Calculations on Cr₄ZnCu₃O₁₂ (Im3̄, cubic) with r²SCAN+U yield an orbital-resolved DOS at EF for Cu 3d (eV⁻¹ per Cu atom) of 0.083, an orbital-resolved DOS at EF for Zn 3d (eV⁻¹ per Zn atom) of 0.004, an orbital-resolved DOS at EF for Cr 3d (eV⁻¹ per Cr atom) of 1.18 and an orbital-resolved DOS at EF for O 2p (eV⁻¹ per O atom) of 0.37.
Calculations on Ta2Co3Ru (P63/mmc) with r2SCAN meta-GGA yield an orbital-resolved DOS at EF for Ta 5d (eV⁻¹ per Ta atom) of 1.13, an orbital-resolved DOS at EF for Co 3d (eV⁻¹ per Co atom) of 1.25 and an orbital-resolved DOS at EF for Ru 4d (eV⁻¹ per Ru atom) of 0.62.
Calculations on Pd₂Rh₃Ca₈ (Cmmm, orthorhombic) with r2SCAN meta-GGA yield an orbital-resolved DOS at EF for Ca 3d (eV⁻¹ per Ca atom) of 0.36, an orbital-resolved DOS at EF for Rh 4d (eV⁻¹ per Rh atom) of 0.36 and an orbital-resolved DOS at EF for Pd 4d (eV⁻¹ per Pd atom) of 0.056.
Calculations on PdSrLiAs₂ (I4̄m2, tetragonal) with r2SCAN meta-GGA yield an orbital-resolved DOS at EF for Sr 4d (eV⁻¹ per Sr atom) of 0.16, an orbital-resolved DOS at EF for Pd 4d (eV⁻¹ per Pd atom) of 0.32, an orbital-resolved DOS at EF for As 4s (eV⁻¹ per As atom) of 0.021 and an orbital-resolved DOS at EF for As 4p (eV⁻¹ per As atom) of 0.36.
Calculations on AgIrCa₃ (Fmmm, orthorhombic) with r2SCAN meta-GGA yield an orbital-resolved DOS at EF for Ca 3d (eV⁻¹ per Ca atom) of 0.34, an orbital-resolved DOS at EF for Ir 5d (eV⁻¹ per Ir atom) of 0.19 and an orbital-resolved DOS at EF for Ag 4d (eV⁻¹ per Ag atom) of 0.024.
Calculations on Ta5Mo (C2/m) with r2SCAN meta-GGA yield an orbital-resolved DOS at EF for Ta 5d (eV⁻¹ per Ta atom) of 0.93 and an orbital-resolved DOS at EF for Mo 4d (eV⁻¹ per Mo atom) of 0.67.
Calculations on LaIrSi (P21/c) with r2SCAN meta-GGA yield an orbital-resolved DOS at EF for La 5d (eV⁻¹ per La atom) of 0.41, an orbital-resolved DOS at EF for La 4f (eV⁻¹ per La atom) of 0.060, an orbital-resolved DOS at EF for Ir 5d (eV⁻¹ per Ir atom) of 0.22 and an orbital-resolved DOS at EF for Si 3p (eV⁻¹ per Si atom) of 0.21.
Calculations on Ga₂InSc (P4/mmm, tetragonal) with r2SCAN meta-GGA yield an orbital-resolved DOS at EF for Sc 3d (eV⁻¹ per Sc atom) of 0.53, an orbital-resolved DOS at EF for In 5s (eV⁻¹ per In atom) of 0.072, an orbital-resolved DOS at EF for In 5p (eV⁻¹ per In atom) of 0.19, an orbital-resolved DOS at EF for Ga 4s (eV⁻¹ per Ga atom) of 0.11 and an orbital-resolved DOS at EF for Ga 4p (eV⁻¹ per Ga atom) of 0.22.
With r2SCAN meta-GGA, we obtain for La3NiC4 (C2/m) an orbital-resolved DOS at EF for La 5d (eV⁻¹ per La atom) of 0.76, an orbital-resolved DOS at EF for La 4f (eV⁻¹ per La atom) of 0.16, an orbital-resolved DOS at EF for Ni 3d (eV⁻¹ per Ni atom) of 0.37 and an orbital-resolved DOS at EF for C 2p (eV⁻¹ per C atom) of 0.21.
With r²SCAN+rVV10, we obtain for Y₃Sb (P4₂/n, tetragonal) an orbital-resolved DOS at EF for Y 4d (eV⁻¹ per Y atom) of 0.86, an orbital-resolved DOS at EF for Sb 5s (eV⁻¹ per Sb atom) of 0.011 and an orbital-resolved DOS at EF for Sb 5p (eV⁻¹ per Sb atom) of 0.089.
Calculations on Mg₂LaGe₂ (P4/mmm, tetragonal) with r2SCAN meta-GGA yield an orbital-resolved DOS at EF for La 5d (eV⁻¹ per La atom) of 0.53, an orbital-resolved DOS at EF for La 4f (eV⁻¹ per La atom) of 0.11, an orbital-resolved DOS at EF for Ge 4s (eV⁻¹ per Ge atom) of 0.034 and an orbital-resolved DOS at EF for Ge 4p (eV⁻¹ per Ge atom) of 0.30.
With r2SCAN meta-GGA, we obtain for Zr6IrSe2 (P-62m) an orbital-resolved DOS at EF for Zr 4d (eV⁻¹ per Zr atom) of 0.63, an orbital-resolved DOS at EF for Ir 5d (eV⁻¹ per Ir atom) of 0.28 and an orbital-resolved DOS at EF for Se 4p (eV⁻¹ per Se atom) of 0.040.